the Ba₃IrO₆ (111̄) surface (C2/m, monoclinic) (O termination above BaIrO₂, from the bulk band edges) was studied in r²SCAN, where its ionization potential (IP) equals 3.80 eV.